Computed values

At the r2SCAN ΔSCF on r2SCAN+rVV10 geometries level, a surface Hf atom (bonded to 3 O and 3 F, and to N of the adsorbate; 2.2 Å below the adsorbate-free surface's top heavy atom) beside intact adsorbed aniline on fluorinated monoclinic HfO2(-111), with 18.3 F per nm² (coverage 0.76 per nm²) (remark: its lab check passed, but had no case like this; the surface is metastable, as it has a lower form; a bond of the surface opens; less sure, as electrons probably drifted into a level that the hole pulls down; less sure for a transition metal in a compound) shows a binding energy offset of the hafnium 4f7/2 photoemission peak from the substrate's own peak of 0.61 eV and a final-state term of ΔE_B(Hf 4f7/2) relative to the substrate peak of 0.06 eV.